Computed values

compound  system  method  remark  dTS(Br-H), breaking bond [angstrom]  abs(ν_imag) at the TS, rigid slab [cm^-1]  Q_ads^TS (Bader, net) [e]  zero-point vibrational energy correction to the forward reaction barrier [eV]
the reaction HBr* → Br* + H* on Al-terminated γ-TiAl(110) precovered with 7.3 Br per nm²  1.37 nm² cell  rev-vdW-DF2  the layer has a lower arrangement that the search missed; the surface itself rearranges; the layer rearranges into a lower form than its reference; may include a further rebuilding of the surface; a lower path, on which other bonds change too, may exist  1.67  543  -0.44  -0.10